DFT results

- Sr2Nb2O7 (C2/m), (110) surface, 16.9 Å film: HSE06 hybrid DFT mean distance to the closest neighbouring atom 1.948 angstrom, separation of the film's two opposite outermost atomic planes 15.83 angstrom, shortest interatomic distance 1.802 angstrom
- PdIn (C2/m), (100) surface, 6.6 Å film: GGA-PBEsol (remark: doubtful) N(E) within ~0.2 eV of E$_F$ 0.393 states/eV per atom
- monoclinic HfZr$_2$Ti$_3$N$_6$ (P2/m), C substitutional on N (CN) (next to 4 Ti and 2 Zr), substituted fraction x = 1/12: MACE-MPA-0 (machine-learned potential) substitutional energy 1.31 eV
- trigonal SnPtSSe$_3$ (P3m1), neutral Pt-site vacancy (VPt), supercell size: 24 atoms, reference: pure elements: MACE-MPA-0 (machine-learned potential) (remark: doubtful: it includes the strain energy of another functional's geometry) defect formation enthalpy ΔH$_f$ 3.47 eV
- cubic La$_4$Rh$_3$ (I-43d), neutral La on the Rh site (LaRh), supercell size: 28 atoms, chemical potential limit: La-rich: r2SCAN meta-GGA defect formation enthalpy ΔH$_f$ 1.29 eV
- orthorhombic Sc$_4$SnGeO$_4$ (Cmmm): WC N(E) within ~0.4 eV of E$_F$ 0.204 states/eV per atom
- Ca5MgGa2 (Fmmm), Sr substituting for Ca (14-fold site), 1 in 20: r2SCAN+SOC N(E) within ~0.4 eV of E$_F$ 0.824 states/eV per atom
- Ca3CuN2S (P4/mmm): HISS computed band gap 0.00 eV
- δ′-Ti$_2$N (I4$_1$/amd), Si substitutional on Ti (SiTi), doped with 5% silicon: GGA-PBEsol N(E) within ~0.4 eV of E$_F$ 0.484 states/eV per atom
- tetragonal Sc$_4$Ge$_2$Sb (I-42d): HSE03 N(E) within ~0.4 eV of E$_F$ 0.686 states/eV per atom
- Ti2Ru4SnGe (P4/mmm): GGA-PBEsol alloy formation enthalpy from the Fm-3m parent compounds TiRu$_2$Ge and TiRu$_2$Sn 14.10 meV per atom
- monoclinic Ba$_2$SnSiGe$_2$ (Pc): r2SCAN meta-GGA density 5.326 g cm⁻³, mean distance to the closest neighbouring atom 2.814 angstrom, lattice parameter a 5.482 angstrom, length of lattice vector b 8.631 angstrom, cell length c 7.467 angstrom, β (conventional cell) 90.08 °
- K4SnPbSe2Te2 (Pm): HSE06 hybrid DFT mean nearest-neighbour (NN) separation for lead 2.691 angstrom, mean nearest-neighbour (NN) separation for tin 2.572 angstrom
- orthorhombic Ni$_8$AgCu$_4$Sn$_3$ (Pmmm), Cd substitutional on Sn (CdSn) (site 1 of 2), substituted fraction x = 1/6: r2SCAN+rVV10 substitutional energy 0.89 eV
- triclinic Ir$_3$Zn$_7$ (P-1), Hg substitutional on Zn (HgZn) (site 4 of 4), substituted fraction x = 1/21: HSE06 hybrid DFT N(E) within ~0.4 eV of E$_F$ 0.211 states/eV per atom
- cubic HfCrFeAl (F-43m), neutral Hf-site vacancy (VHf), supercell size: 32 atoms, reference: pure elements: r2SCAN meta-GGA (remark: doubtful) defect formation enthalpy ΔH$_f$ 2.89 eV
- Sr2NiCu (R3m): GGA-PBEsol Debye characteristic temperature from elastic data 178.2 K
- tetragonal Nb$_5$Se$_4$ (I4/m), Re substitutional on Nb (ReNb) (7-fold site), substituted fraction x = 1/15: WC N(E) within ~0.4 eV of E$_F$ 0.586 states/eV per atom
- rhombohedral ZrSHCl (R3m), 2D sheet, 2L: mBEEF harmonic mean of the directional hole effective masses 0.643 m_0
- orthorhombic ZrGe (Cmcm): HSE06 hybrid DFT (remark: doubtful: it includes the strain energy of another functional's geometry) heat of formation -0.91 eV/atom
- Sr3CaGe2O8 (Amm2): r2SCAN meta-GGA volume 12.7 Å^3/atom
- orthorhombic Y$_3$AuZn$_2$AlGa$_2$ (Amm2): MACE-MPA-0 (machine-learned potential) G$_H$ 42.18 GPa, Hill-averaged Young's modulus 107.4 GPa, maximum zone-centre vibrational frequency of the computational cell 224.9 1/cm, alloy formation enthalpy from the P-62m parent compounds Y$_3$AuZn$_2$Al$_3$ and Y$_3$AuZn$_2$Ga$_3$ -1.079 meV per atom, Poisson's ratio (Voigt–Reuss–Hill average) 0.274, v$_L$ (polycrystal) 4.455 km s⁻¹
- AlB5N6 (C2), (100) surface, 4.0 Å film: r2SCAN meta-GGA surface energy γ 2.59 J/m2
- rhombohedral perovskite LaCuO$_3$, Na substitutional on La (NaLa), substituted fraction x = 1/8: r2SCAN+SOC N(E) within ~0.4 eV of E$_F$ 0.246 states/eV per atom
- tetragonal Ag$_9$Zn$_2$Al (P4/mmm), neutral Zn on the Ag site (ZnAg) (site 2 of 4), supercell of 24 atoms: GGA-PBEsol N(E) within ~0.4 eV of E$_F$ 0.309 states/eV per atom
- monoclinic BaRuCoO$_5$ (C2/c): r2SCAN meta-GGA (remark: doubtful) heat of formation -1.70 eV/atom
- rhombohedral Tl$_2$InTiCl$_6$ (R-3), S substitutional on Cl (SCl), substituted fraction x = 1/18: PBEsol+DMFT largest lasting magnetic moment of any d shell in the paramagnetic regime 0.998 μB, max. instantaneous d moment 1.408 μB
- triclinic Hf$_2$Nb$_2$TaTi$_3$C$_8$ (P1): r2SCAN meta-GGA N(E) within ~0.4 eV of E$_F$ 0.252 states/eV per atom, alloy formation enthalpy from the C2/m parent compounds HfNbTi$_2$C$_4$ and HfNbTa$_2$C$_4$ -13.32 meV per atom
- monoclinic Sc$_6$SeS$_5$ (C2/m): SevenNet-l3i5 (machine-learned potential) volume 18.2 Å^3/atom
- trigonal Mg$_2$Zn$_4$SeTe$_5$ (P3m1), neutral Zn on the Mg site (ZnMg) (site 1 of 2), supercell size: 36 atoms, reference: pure elements: GGA-PBEsol defect formation enthalpy ΔH$_f$ 0.79 eV
- monoclinic InHBr (001) surface (C2/m), slab thickness = 13.4 Å: DFT-LDA (remark: doubtful: it includes the strain energy of another functional's geometry) surface energy γ 0.15 J/m2
- Ru2Co3NiAl6 (Pmmm), neutral Al-on-Co antisite (site 1 of 2), 24-atom cell: r2SCAN meta-GGA N(E) within ~0.4 eV of E$_F$ 0.291 states/eV per atom, spin polarization ratio near the Fermi energy 10.69 %, total spin moment m$_s$ of the cell 2.799 μB, highest spin magnetic moment among all atomic sites 0.950 μB